DFT results

formula, symmetry, system, functional, static frequency of the lowest Γ-point optical phonon at 300 K from SCPH with a machine-learned potential [1/cm]
potassium thioantimonate, I-43m, temperature: 300, "PET-MAD, anharmonic (SCPH), static frequency at 300 K, on a structure that the potential relaxed and DFT didn't", 59
Li3PS4, P-43m, temperature: 300, "PET-MAD, anharmonic (SCPH), static frequency at 300 K, on a structure that the potential relaxed and DFT didn't", 91
Bi₂Ni₅O₁₂, C2/m, temperature: 300, "PET-OMat, anharmonic (SCPH), static frequency at 300 K (on a structure that the potential relaxed and DFT didn't)", 73